At the PBEsol + spin-orbit coupling level, trigonal La3Te2S (No. 164) shows a root mean square Fermi speed of 0.48 ×10⁶ m/s, a coupling weighted logarithmic mean phonon energy of 11 meV, a coupling weighted root mean square phonon energy of 14 meV, a lambda times mean square phonon energy of 68 meV², a phonon energy below which half of lambda lies of 11 meV and a highest phonon energy of 32 meV.
At the r2SCAN level, tetragonal LaPt2Zn2 (No. 139) shows a root mean square Fermi speed of 0.70 ×10⁶ m/s, a coupling weighted logarithmic mean phonon energy of 6.7 meV, a coupling weighted root mean square phonon energy of 10 meV, a lambda times mean square phonon energy of 51 meV², a phonon energy below which half of lambda lies of 6.7 meV and a highest phonon energy of 24 meV.